Calculated properties

| Crystal | Space group | System | Functional | Remark | Result |
|---|---|---|---|---|---|
| Ag2Cu7 | Immm | (110) surface, 8.4 Å film | r2SCAN+SOC | - | density of states within about 0.2 eV of the Fermi energy 0.282 states/eV per atom |
| ordered TiP$_{0.5}$Sb$_{0.5}$ | P6$_{3}$/mmc, No. 194 | Sb-site Ge, 1 in 8 | PBEsol+SOC | - | energy of substitution 0.43 eV |
| Sr$_{8}$N$_{4}$O (001) surface | F-43m, No. 216 | 5.4 Å film | HISS+SOC | - | work function φ 2.54 eV |
| AlTa$_{6}$Ge | Pm-3, No. 200 | Ge-site Sb, 1 in 4 | MACE-MPA-0 (machine-learned potential) | - | energy of substitution 0.50 eV |
| CuYSi | P4/nmm, No. 129 | neutral Si-site vacancy, 24-atom cell | r2SCAN+SOC | - | density of states within about 0.4 eV of the Fermi energy 0.442 states/eV per atom |
| high-pressure cubic palladium difluoride | - | Pd-site Sb, 1 in 8 | PET-OMAD-S (machine-learned potential) | - | energy of substitution -3.01 eV |
| AgPd$_{2}$La$_{3}$ | R-3c, No. 167 | neutral La-on-Ag antisite defect, 24-atom cell | r²SCAN | - | density of states within about 0.4 eV of the Fermi energy 0.912 states/eV per atom |
| Ba2SrFeO6 | I4/m | - | MS-PBEl | - | magnetic moment 0.40 μB per atom |
| AlIr$_{2}$Mg$_{2}$ | Immm, No. 71 | - | r²SCAN | - | a-axis lattice constant 3.857 Å; unit cell dimension b 5.590 Å; cell parameter along the c axis 7.777 Å; density 9.111 g/cm³; mean NN distance 2.577 Å; shortest interatomic distance 2.450 Å |
| potassium chromium disulfide | R3m, No. 160 | neutral interstitial O, 28-atom cell | r²SCAN | - | theoretical maximum gap around the Fermi energy 1.844 eV; theoretical E$_{gap}$ (HOMO-LUMO) 1.844 eV |
| Zn$_{2}$BeTe$_{3}$ (11-20) surface | P3m1, No. 156 | 6.3 Å film | HSE06 | - | mean NN distance 2.502 Å; film thickness t from the outermost nuclear positions 4.721 Å; shortest interatomic distance 2.369 Å |
| MnSc$_{2}$MgO$_{6}$ | R-3, No. 148 | - | r²SCAN | - | harmonic average of the effective mass of holes over crystal directions 2.384 m_0; maximum atom-resolved spin moment 2.631 μ_B |
| Al$_{2}$Ni$_{3}$PdHf$_{2}$ | P3m1, No. 156 | - | PET-OMat-S (machine-learned potential) | - | elastic modulus C$_{44}$ 55.73 GPa; Poisson's ratio (Hill) 0.323; isotropic aggregate V$_{P}$ 4.914 km s⁻¹; transverse wave speed c$_{T}$ in a polycrystalline solid 2.512 km s⁻¹; Debye temperature from elastic wave velocities 339.0 K |
| GaRh$_{3}$ | I4/mmm, No. 139 | - | PBEsol | - | volume 13.7 A^3/atom |
| Cd$_{2}$MgS$_{3}$ | Cm, No. 8 | neutral Mg-site vacancy (site 2 of 2), 36-atom cell | optPBE-vdW | doubtful: the moment doesn't fit the electron count, so bands are partly filled on this k-mesh | total spin moment per cell 1.515 μ_B; maximum atom-resolved spin moment 0.184 μ_B |
| HoOH (110) surface | F-43m, No. 216 | 3.7 Å film | PBEsol | - | E$_{vac}$ − E$_{VBM}$ 4.14 eV |